DFT results

1. AgPbAs (P4_2/mmc, No. 131), pressure: 3 GPa: DFT-PBEsol (remark: doubtful) mean density of states in a window of roughly ±0.2 eV centred on EF 0.271 states/eV per atom
2. GaAlN2 (P3m1, No. 156): DFT-PBE a 3.172 Å, length of lattice vector c 5.143 Å, ρ_calc 4.623 g/cm3, mean nearest-neighbor separation 1.922 Å
3. ScSbO3 (R-3): MS2 direction-averaged hole mass mh (harmonic mean) 2.067 m₀
4. W2GeSi3 (Cmmm), -3% uniaxial strain along [100], other dimensions held: DFT-PBEsol (remark: without LO-TO splitting) highest-frequency Γ mode without LO–TO splitting 453 1/cm